Computed values

| Formula | Space group | Case | Functional | Remark | Result |
|---|---|---|---|---|---|
| cuprite dicopper oxide | - | Zn_Cu defect, charge -1, atom: Zn with 2 O at 1.98 Å and 1 Cu at 2.48 Å, part of the defect | r²SCAN | - | Bader charge of Zn (ground state) 0.65 e |
| HfZrO4 | Pc | W on Hf's site next to interstitial O, polar orthorhombic phase, Hf and Zr in alternate (001) planes, charge +1, spin 1/2, about C1 symmetry, nucleus: W with 7 O at 1.91 to 2.10 Å, part of the defect, 1.95 Å from the atom with the most spin | HSE06 | transition-metal guests' couplings missed their lab check; this charge is never the stable one; the PAW potential made test molecules' isotropic parts too large; the isotropic part lacks core polarization; in a test radical the isotropic part was over 25% off the all-electron value | principal ¹⁸³W hyperfine value (smallest in size) -30.4 MHz; principal ¹⁸³W hyperfine value (middle in size) -33.0 MHz; principal ¹⁸³W hyperfine value (largest in size) -34.2 MHz |
| ZrSi2 | Cmcm | Zn migration by the vacancy mechanism, on Si's site, paired with a vacancy of Si, axes c < a < b | optB86b-vdW on r2SCAN geometries | not checked against measurements | solute-vacancy binding energy (positive if they attract) -0.13 eV |
| P63mc GaN containing 1.2×10²¹ cm⁻³ of Ti_Ga substitutional defects (2.78% of Ga sites) | - | neutral dopants in periodic images, cell of undoped host at r2SCAN, Cs, no SOC | TASK on r2SCAN geometries | the same calculation in HSE06 missed its lab check; another form is close in energy, and other methods may prefer it; dopant states pin the Fermi level, so the carrier count is an estimate | optical effective mass along c (undoped host with as many electrons in rigid bands) 0.227 m_e; optical effective mass perpendicular to c (undoped host with as many electrons in rigid bands) 0.256 m_e |
| Ga at the Σ11 (332) symmetric tilt grain boundary about [1-10] in bcc Mo | - | area per solute atom of 0.93 nm² | PBEsol | the same calculation in r2SCAN missed its lab check | segregation energy from a substitutional site in bulk Mo (negative if bound) (most stable site) -0.42 eV |
| amorphous Ru80P20 with one Ru atom replaced by Li | - | site-averaged | r²SCAN | this method missed its lab check; a learned potential made the glass; only 2 sites gave a value; sites were chosen for an easy hop of the host's atom | activation energy of the vacancy hop relative to Ru's own (barrier difference less binding) -0.84 eV |
| silicon (Si) | - | (Al_Si + Si_i) complex, spin-polarized, total moment 1 μB at charge state +2 and 0 μB at charge state +1 | HSE06 | it has rearranged away from the named sites; such energies were too low in their lab check | vertical emission energy if radiative (electron capture at charge +2) 0.93 eV; vertical photoionization energy (electron release from charge +1) 0.95 eV; vertical emission energy if radiative (hole capture at charge +1) 0.19 eV; vertical photoionization energy (hole release from charge +2) 0.21 eV |
| gas-phase ligand-exchange reaction BBr3 + BCl3 → BBr2Cl + BBrCl2 | - | - | transition-state theory with Eckart tunneling on ωB97M-V//ωB97X-D3(BJ) | not checked against measurements | log10 of the reaction probability per collision (100 °C, high-pressure limit) -13.6; log10 of the reaction probability per collision (200 °C, high-pressure limit) -11.8; log10 of the reaction probability per collision (300 °C, high-pressure limit) -10.6; log10 of the reaction probability per collision (400 °C, high-pressure limit) -9.8 |
| bare, unpassivated (100) MgO | - | surface O atom (bonded to 4 Mg, and to Zr of the adsorbate; 0.4 Å above the adsorbate-free surface's top heavy atom) beside intact adsorbed Zr(NMe2)4, at a coverage of 0.71/nm² | HSE06 ΔSCF on r2SCAN+rVV10 geometries | its lab check passed, but had no case like this | core-level O 1s binding energy (from the vacuum level of the adsorbate-free surface, calibrated to one measured line) 533.90 eV; core-level O 1s binding-energy shift (relative to the substrate's own line) 0.21 eV |
| PtSe2 monolayer supported on a polar α-In2Se3-like Al2Se3 monolayer | - | 1×1 overlayer on a 1×1 polar substrate strained to fit, tetrahedral side up, substrate P↑ (toward PtSe2) | rev-vdW-DF2 | not checked against measurements; sensitive to the choice of valence shells | interlayer binding energy 17.91 meV/Å²; interlayer spacing between the facing atomic planes 3.140 Å |
| am-Ga2O3 | - | Ga atom (bonded to 4 O; 3.85 Å from the defect) at interstitial H (charge -1; as a hydroxyl; nearest metals Ga at 2.4 Å, Ga at 2.5 Å, Ga at 2.7 Å, Ga at 3.3 Å and Ga at 3.3 Å) | r²SCAN | not checked against measurements; a learned potential made the glass; metals trap two of the electrons; includes a lasting rearrangement of the glass; without the cell's charged background, about 0.2 eV higher per unit of positive charge; with the core hole its sign may differ | initial-state Ga 1s binding-energy shift (relative to its element's mean in the defect-free film) -0.12 eV; initial-state Ga 1s binding-energy shift (relative to the same atom without the defect) 0.19 eV |
| a free-standing (001) film of 6 cation layers cut from antipolar orthorhombic (Pbca) HfO2 | - | indexed on a 10.0 × 5.2 × 5.0 Å cell, bare, doped with 2 Y for Hf and 1 O vacancy per 52 Å² cell, dopants in the second cation layer | one-shot HSE06 on r2SCAN+rVV10 orbitals and geometries | not checked against measurements; includes a lasting rearrangement of the host; includes a move of the O vacancy to the surface | solution energy (taking up bixbyite Y2O3 and giving off monoclinic HfO2) -0.061 eV per Y |
| O vacancy with added F near the interface of SiO2 on the polar faces of 4H-SiC (model 3) | - | 0.8 Å deep in amorphous SiO2 measured from interface 1, SiO2 on the (0001) Si face of 4H-SiC | HSE06 | one site in one model; the passivant doesn't stay bonded at the defect; not checked against measurements | passivation reaction energy (negative if exothermic) exchanging atoms with F2 molecules (Fermi level at mid-gap of 4H-SiC) -3.51 eV; passivation reaction energy (negative if exothermic) from HF, releasing 1/2 H2 (Fermi level at mid-gap of 4H-SiC) -0.60 eV |
| gallium(III) arsenide (GaAs) | - | (Mg_Ga + V_As) complex, charge +1, spin 1/2, about C3v symmetry, nucleus: Mg with 3 As at 2.55 to 2.56 Å, part of the defect, 4.09 Å from the atom with the most spin | r2SCAN on HSE06 geometries | this charge is never the stable one; not fully relaxed; the isotropic part lacks core polarization | isotropic ²⁵Mg hyperfine coupling a -4.13 MHz; axial ²⁵Mg hyperfine coupling b (A∥ = a + 2b) -1.22 MHz |
| non-crystalline In–Ga–Zn oxide with [In]:[Ga]:[Zn] = 1:2:1 | - | O atom (bonded to 2 Ga and 1 Zn; 3.52 Å from the defect) at an O vacancy (charge +2; the missing O was bonded to 1 In and 3 Ga; nearest metals In at 2.0 Å, Ga at 2.3 Å, Ga at 2.3 Å, Ga at 2.6 Å and Ga at 3.4 Å) | LAK on r2SCAN geometries | such values missed their lab check; a learned potential made the glass; includes a lasting rearrangement of the glass | quadrupole coupling C_Q of ¹⁷O 4.97 MHz |
| gallium(III) nitride (GaN) | - | (Cd_Ga + Be_i) complex, charge +1, atom: Cd with 4 N at 2.17 to 2.30 Å, part of the defect | HSE06 ΔSCF on r2SCAN geometries | such values missed their lab check, which had only other elements | core-level Cd 3d binding-energy shift (relative to Cd on Ga's site at charge -1) 1.07 eV |
| hydroxylated bixbyite In2O3(111), with 3.4 bridging OH per nm² | - | C atom (in C2H6Ga; bonded to 3 H and Ga; C-Ga 1.97 Å) of the adsorbed product of the step O-H* + GaMe3 → O-GaMe2* + CH4, coverage 0.56 per nm² | r2SCAN on r2SCAN+rVV10 geometries | the product may have lower forms | Bader charge of C (ground state) -0.41 e; Bader charge of C (with the core hole, counting its charge) -1.22 e; adsorbate's gain of Bader electrons with the core hole (which overstates the charge transfer) 0.15 |
| IrAl | Pm-3m, #221 | iodine trapped by the aluminum vacancy, 8 Ir and 6 Al around the iodine atom | RPBE on rescaled r2SCAN geometries | not checked against measurements; the real crystal is probably full of vacancies, unlike this ideal one; the small cell strains the interstitial, raising its energy | binding energy of interstitial I to the vacancy (positive if they attract, without zero-point energy) 6.52 eV; binding energy of interstitial I to the vacancy (positive if they attract, with zero-point energy from r2SCAN) 6.54 eV |
| Fe dopant at the coincident-lattice interphase boundary between Cu(111) and body-centred cubic Ta(110) | - | on the Cu site 1.2 Å from the interface, 1 solute atom per 0.78 nm², 14:10 surface cell match, 10.2° rotation, Ta strained by 3.1% and -2.7% | r²SCAN | not checked against measurements; an idealized interface, with no sites tried inside the Ta | segregation energy from a substitutional site in bulk Cu (negative if bound) -0.32 eV |
| amorphous Ga-Zn mixed oxide with a molar Ga-to-Zn ratio of 1:1 | - | O atom (bonded to 1 Ga and 2 Zn; 3.24 Å from the defect) at an O vacancy holding two H (charge +2; as one H on metal and a hydroxyl; the missing O was bonded to 2 Ga and 1 Zn; nearest metals Zn at 1.7 Å, Ga at 1.8 Å, Ga at 3.0 Å, Ga at 3.1 Å and Ga at 3.6 Å) | LAK on r2SCAN geometries | such values missed their lab check; a learned potential made the glass; includes a lasting rearrangement of the glass | quadrupole coupling C_Q of ¹⁷O -3.47 MHz |
| transition state for the gas-phase protolysis reaction GeClF3 + HF → GeF4 + HCl | - | reaction path with spin multiplicity 1 | ωB97X-D3(BJ) | - | magnitude of the imaginary frequency 587 cm-1; total Hirshfeld charge on the first reactant's atoms -0.05 e |
| hexagonal lanthanum(III) oxide | P-3m1, #164 | Mn_La defect, charge +1, spin 3/2, about Cs symmetry, nucleus: Mn with 4 O at 1.76 to 1.83 Å, part of the defect and with the most spin | PBEsol on HSE06 geometries | transition-metal guests' couplings missed their lab check; this charge is never the stable one; the orbital term is left out, and may be large | isotropic ⁵⁵Mn hyperfine coupling a -102 MHz; axial ⁵⁵Mn hyperfine coupling b (A∥ = a + 2b) -10.7 MHz |
| tantalum mononitride (TaN) | P-62m, #189 | Be_i diffusion | r²SCAN | not checked against measurements; may not be converged with the cell's size | solution energy at the highest saddle (against bulk Be) 5.95 eV |
| aqueous oxidation of the Si-Si bond of SiF3-SiH2PH2 (a cluster model of phosphorus-doped silicon) by peracetic acid | - | extra explicit H2O: 3, etchant: 1 mol/L, reaction type: multistep oxidation | ωB97M-V/SMD//B3LYP-D4 | this method missed its lab check | Gibbs energy barrier at 25 °C (largest rise from the reactants or any minimum reached first) 52.9 kJ/mol; log10 of the Eyring rate per bond in s⁻¹ (25 °C, 1 mol/L of etchant) 3.5; log10 of the second-order Eyring rate constant per bond in L mol⁻¹ s⁻¹ (25 °C, dilute limit) 3.5 |
| (101) surface of α-cristobalite SiO2 with a single-silanol density of 4.9 nm⁻² | - | etch step (*O)3SiF + HF(g) → (*O)2SiF2 + *OH (HF breaking the Si-O back bond; biaxially strained by +4%), 1.76 nm² supercell | transition-state theory on HSE06-D3(BJ)//r2SCAN+rVV10 | r2SCAN+rVV10 missed its lab check on barriers; a higher saddle may lie on the way | log10 of the rate of crossing the barrier in s⁻¹ (from the gas at 1 Torr, per free site, 250 °C) -6.4; log10 of the rate of crossing the barrier in s⁻¹ (from the gas at 1 Torr, per free site, 600 °C) -2.8; log10 of the rate constant of crossing the barrier in s⁻¹ (from the adsorbed state, 25 °C) -14.5; log10 of the rate constant of crossing the barrier in s⁻¹ (from the adsorbed state, 250 °C) -2.9; log10 of the rate constant of crossing the barrier in s⁻¹ (from the adsorbed state, 600 °C) 3.3 |
| monoclinic hafnium dioxide | P21/c, #14 | vanadium atom occupying a Hf lattice site, charge -2, spin 3/2, about C1 symmetry, nucleus: V with 6 O at 2.04 to 2.29 Å, part of the defect and with the most spin | HSE06 | - | net spin on the atom (in its Voronoi cell) 2.697 electrons; net s spin on the atom (in its PAW sphere) 0.013 electrons; net p spin on the atom (in its PAW sphere) 0.014 electrons; net d spin on the atom (in its PAW sphere) 2.609 electrons |
| H3O⁺-assisted hydrolysis of Si(OSiH3)(OH)2–OSiH3 (a cluster mimicking SiO2) at the Si–O bond in water | - | associative pathway, 4 additional explicit waters, etchant concentration 1 mol/L | PBE0-D3(BJ)/SMD//B3LYP-D4 | this method missed its lab check; probably too high, as the hydronium must stay beside the bond | Gibbs energy of the reactant complex relative to the separated reactants (25 °C) 17.8 kJ/mol; Gibbs energy of the first intermediate relative to the separated reactants (adduct, 25 °C) 72.1 kJ/mol; Gibbs energy of the second intermediate relative to the separated reactants (adduct, 25 °C) 83.2 kJ/mol; Gibbs energy of the third intermediate relative to the separated reactants (adduct, 25 °C) 83.9 kJ/mol; Gibbs energy of the product complex relative to the separated reactants (25 °C) 39.0 kJ/mol |
| bare NiAl(110) | - | ordered monolayer of the amine C4H11N (R-NH2 → RNH2*, R = butyl), 4.33 molecules per nm², 1 per cell | optB88-vdW on rev-vdW-DF2 geometries | not checked against measurements; noisy by about 0.05 eV | work function of the uncoated surface 4.91 eV |
| surface step HI* + O* → OH* + I* over Co/Si-terminated CoSi2(110) | - | - | optB88-vdW//rev-vdW-DF2 | the same calculation in rev-vdW-DF2 missed its lab check; a lower minimum lies just before the saddle; the top lies below the separated reactants or products | activation barrier from the separately adsorbed reactants -0.08 eV |
| the reaction HI* → H* + I* on Ir(111) precovered with 1.9 (Cp) per nm² | - | 1.61 nm² cell | harmonic transition-state theory on optB88-vdW//rev-vdW-DF2 | the same calculation in rev-vdW-DF2 missed its lab check on clean surfaces' barriers; the layer has a lower arrangement that the search missed; counts from the reactant's rearranged layer; the top may be too high, as its layer is in a higher form than the reactant's; the saddle is mainly another motion than the bond's breaking | log10 of the backward rate constant in s⁻¹ (300 °C, per site at unit coverages) -3.6 |
| β-Si3N4(0001) with 6.0 NH2 and 6.0 NH per nm² | - | band of the Si-N stretch of NH2 bonded to Si (2 modes per cell) at the reacting site after the step N-H* + Si(nPr)Cl3 → N-Si(nPr)Cl2* + HCl, 1.5 nm² cell | r2SCAN+rVV10 | such values missed their lab check in r2SCAN+rVV10; the product may have lower forms | harmonic wavenumber (intensity-weighted mean) 842 cm-1; harmonic wavenumber with D in place of H 805 cm-1 |
| non-crystalline In–Ga–Zn oxide with [In]:[Ga]:[Zn] = 10:1:1 | - | O atom (bonded to 4 In; 2.69 Å from the defect) at an O vacancy holding one H (charge -1; as H on metal; the missing O was bonded to 4 In; nearest metals In at 2.0 Å, In at 2.4 Å, Zn at 2.6 Å, In at 2.8 Å and In at 2.8 Å) | HSE06 on r2SCAN geometries | such values missed their lab check; a learned potential made the glass; it may ionize in a larger cell; metals trap two of the electrons, and in HSE06 such forms are almost never as stable as charge +1; includes a lasting rearrangement of the glass; the sign means little, as η is near 1 | quadrupole coupling C_Q of ¹⁷O -2.08 MHz |